First-principles data

| crystal | case | functional | remark | log10 of the equilibrium fractional coverage by the intact molecule, ignoring reactions (250 °C) |
|---|---|---|---|---|
| AlN(0001) with 3/4 ML NH2 and 1/4 ML NH3 on the top-layer Al atoms | dicarbonyl(cyclopentadienyl)(ethyl)ruthenium adsorbed, in-plane cell area 1.00 nm², pressure of the gas 10 Pa | transition-state theory on rev-vdW-DF2//r2SCAN+rVV10 | not checked against measurements; the polar slab has an unscreened field | -9.5 |
| bare Mo(110) | HfCl4 adsorbed on a full inhibitor layer of butylphosphonic acid (bound by BuPO3H2 → PC4H10O3* + ½ H2; 5.9 per nm²), less one molecule per cell,, 1.54 nm² cell, gas at 10 Pa | transition-state theory on optB88-vdW//r2SCAN+rVV10 | not checked against measurements; the reference layer relaxed to a lower form; with estimated vibrations | -8.4 |
| amorphous Si3N4 with 4.3 NH2 and 4.3 NH per nm² | isopropoxodimethylaluminium adsorbed, 1.16 nm² cell, gas at 10 Pa | transition-state theory on r2SCAN+rVV10 | not checked against measurements; one patch of a glass that a learned potential made; the slab has a lower form | 0.0 |
| clean (0001) surface of ruthenium | RuO4 adsorbed on a full inhibitor layer of methanethiol (bound by MeSH → CH3S* + ½ H2; 6.3 per nm²), in-plane cell area 1.57 nm², pressure of the gas 10 Pa | transition-state theory on optB88-vdW//r2SCAN+rVV10 | not checked against measurements; the adsorbed precursor is ionized, so this holds only at about one per cell; with estimated vibrations | -0.1 |
| clean (110) surface of tungsten | tris(tert-butoxy)(hydroxy)silane adsorbed, in-plane cell area 1.13 nm², pressure of the gas 10 Pa | transition-state theory on optB88-vdW//r2SCAN+rVV10 | not checked against measurements; crowded by its periodic images; the adsorbed molecule has a nearly broken bond | -1.0 |
| amorphous Ta2O5 with 4.7 OH per nm² | tetrakis(tert-butoxo)hafnium adsorbed, 1.27 nm² cell, gas at 10 Pa | transition-state theory on ωB97M-V//r2SCAN+rVV10 | not checked against measurements; crowded by its periodic images; one patch of a glass that a learned potential made; the slab has a lower form | 0.0 |
| SiOCH model surface of methylated a-SiO2 (2.8 Si-CH3/nm², 1.4 OH/nm²) | bis(cyclopentadienyl)cobalt adsorbed, in-plane cell area 1.45 nm², pressure of the gas 10 Pa | transition-state theory on optB88-vdW//r2SCAN+rVV10 | not checked against measurements; one patch of a glass that a learned potential made; the slab may have a lower form | -6.1 |
| a-HfO2 slab with 6.7 surface OH per nm² | tricarbonyl(trimethylenemethane)ruthenium adsorbed on a full inhibitor layer of butanethiol (bound by BuSH + OH* → C4H9S* + H2O; 3.3 per nm²), in-plane cell area 1.19 nm², pressure of the gas 10 Pa | transition-state theory on r2SCAN+rVV10 | not checked against measurements; one patch of a glass that a learned potential made; with estimated vibrations | -7.7 |
| clean (111) surface of platinum | tetrakis(dimethylamido)hafnium adsorbed on a full inhibitor layer of butanethiol (bound by BuSH → C4H9S* + ½ H2; 5.4 per nm²), in-plane cell area 1.67 nm², pressure of the gas 10 Pa | transition-state theory on optB88-vdW//r2SCAN+rVV10 | not checked against measurements; with estimated vibrations | -8.2 |
| clean, unfunctionalized surface of amorphous Al2O3 | HfCl4 adsorbed, in-plane cell area 1.11 nm², pressure of the gas 10 Pa | transition-state theory on rev-vdW-DF2//r2SCAN+rVV10 | this method missed its lab check on desorption; one patch of a glass that a learned potential made | 0.0 |
| clean (100)-oriented TiN surface | trimethylgallium adsorbed, in-plane cell area 1.16 nm², pressure of the gas 10 Pa | transition-state theory on r2SCAN+rVV10 | not checked against measurements | -0.5 |
| clean (111) surface of copper | tetrakis(ethylmethylamido)hafnium adsorbed on a full inhibitor layer of 3-hexyne (bound by hexyne → C6H9* + ½ H2; 2.7 per nm²), less one molecule per cell,, in-plane cell area 1.48 nm², pressure of the gas 10 Pa | transition-state theory on optB88-vdW//r2SCAN+rVV10 | not checked against measurements; with estimated vibrations | -4.8 |
| clean (0001) surface of cobalt | tetrakis(dimethylamido)hafnium adsorbed on a full inhibitor layer of butanethiol (bound by BuSH → C4H9S* + ½ H2; 6.1 per nm²), less one molecule per cell,, in-plane cell area 1.47 nm², pressure of the gas 10 Pa | transition-state theory on rev-vdW-DF2//r2SCAN+rVV10 | not checked against measurements; with estimated vibrations | -11.4 |
| amorphous WO3 with 4.1 OH per nm² (a model of tungsten's native oxide) | tricarbonyl(trimethylenemethane)ruthenium adsorbed, 1.46 nm² cell, gas at 10 Pa | transition-state theory on ωB97M-V//r2SCAN+rVV10 | not checked against measurements; one patch of a glass that a learned potential made | -6.9 |